bare Ta(110), surface Ta atom (bonded to H and 10 Ta; level with the adsorbate-free surface's top heavy atom; one of 4 alike) beside reacted PH3 (split into P (on Ta) and 3 × H (on Ta)), coverage 0.81 per nm² by r2SCAN ΔSCF on r2SCAN+rVV10 geometries (remark: its lab check passed, but had no case like this; other products may be lower) => BE(Ta 4f7/2) relative to the Fermi edge with single-line experimental calibration 21.88 eV, Ta 4f7/2 CLS relative to the substrate component 0.31 eV, initial-state term of ΔEB(Ta 4f7/2) relative to the substrate line 0.40 eV, Ta 4f7/2 final-state shift vs. the substrate line -0.09 eV